{"formula": "2H-molybdenum diselenide", "case": "P dopant on a Se site", "xc": "r2SCAN+rVV10", "QTAIM charge of the P atom with the defect in the 0 charge state [e]": -0.53, "QTAIM charge of the P atom with the defect in the -1 charge state [e]": -0.58}